Compound; Case; Theory; Remark; ΔE_ads (negative means binding) [eV]
1,2,4-triazole adsorbed on α-cristobalite SiO2(101) with 4.9 single silanols per nm²; coverage 0.61 per nm², intact; rev-vdW-DF2//r2SCAN+rVV10; the same calculation in r2SCAN+rVV10 missed its lab check; -1.11